{"compound": "KAgO2", "space_group": "C2/m, no. 12", "method": "RPA@r2SCAN", "energy relative to the Pmmm structure [meV/atom]": 14.91}